rhombohedral Mg4Pd3Au (R-3m, rhombohedral) by optB86b-vdW (remark: doubtful: it includes the strain energy of another functional's geometry) => formation energy -0.69 eV per atom
hexagonal Ba2SrCl6 (P-62m, hexagonal) by r²SCAN => formation energy -2.90 eV per atom